DFT results

AgMg₂AlTe₄ (I4̄2m), carriers: holes by PBEsol, with the gap widened to HSE06's -> electronic permittivity with the gap widened to HSE06's 6.0, static permittivity with the gap widened to HSE06's 8.3
chalcopyrite CuBSe₂ (I4̄2d) by PBEsol, with the gap widened to HSE06's -> electronic permittivity with the gap widened to HSE06's 8.3, static permittivity with the gap widened to HSE06's 9.3
β-GeBr₄ by PBEsol, with the gap widened to HSE06's -> electronic permittivity with the gap widened to HSE06's 3.1, static permittivity with the gap widened to HSE06's 3.8
Na₂PdH₄ (I4/mmm), carriers: electrons by PBEsol, with the gap widened to HSE06's -> electronic permittivity with the gap widened to HSE06's 3.2, static permittivity with the gap widened to HSE06's 6.5